{"compound": "francium gold silicide (Fr3AuSi4)", "space_group": "Pmmn, orthorhombic", "method": "r²SCAN", "mean Bader basin volume (Fr) [Å³]": 46.1, "mean Bader basin volume (Au) [Å³]": 31.2, "mean Bader basin volume (Si) [Å³]": 31.5}
{"compound": "Y6RuGa2", "space_group": "P-62m", "method": "r²SCAN", "resistivity times mean free path along worst axis [×10⁻¹⁶ Ω m²]": 27.1}